Q: What does PBEsol give for Cd1 Mg1 S1 Te1 (P3m1)?
A: The average volume per atom is 28.5 Å³ per atom.